Calculated properties

With r²SCAN, we obtain for Ag$_{2}$CdSiS$_{3}$Te (space group Cm) a cell volume per atom of 24 Å3/atom.
Calculations on D03 Fe$_{3}$Al with PBEsol yield a net spin moment of 1.4 Bohr magnetons per atom. Experiment gives it a saturation moment per atom of 1.3 μB.
Calculations on Nb$_{5}$CN$_{4}$ (space group R$\bar{3}$m) with r²SCAN yield a formation energy of -1.1 eV atom⁻¹.
With LDA, we obtain for Co$_{4}$Pt$_{5}$Zn (space group P4/mmm) a cell volume per atom of 13 Å3/atom.
Calculations on Ti5Ge3O (space group P63/mcm) with r²SCAN yield a cell volume per atom of 14 Å3/atom.
Calculations on tetragonal ZnV$_{2}$O$_{4}$ (at 4 gigapascals) with PBEsol+DMFT yield a largest lasting magnetic moment of any d shell in the paramagnetic regime of 1.842 μB and a maximum equal-time d-shell moment of 2.120 μB.
Calculations on Ba$_{2}$SrIn$_{3}$Ge$_{3}$H$_{3}$ (space group R3) (lattice parameters set to Ba$_{2}$SrIn$_{3}$Sn$_{3}$H$_{3}$ values) with MS2 (remark: doubtful: the gap is so narrow that the bands may be crossed or inverted) yield a calculated energy band gap of 0.1 eV.
With HSE06, we obtain for Ta$_{5}$Ti$_{3}$ (space group Im$\bar{3}$m) a cell volume per atom of 18 Å3/atom.